K4Ac3NpTe8 (space group R-3m) by r2SCAN+rVV10 => E_form -1.67 eV per atom
Na₃PaU₂Se₆ (space group C2/m, monoclinic) by r2SCAN+rVV10 => E_form -1.54 eV per atom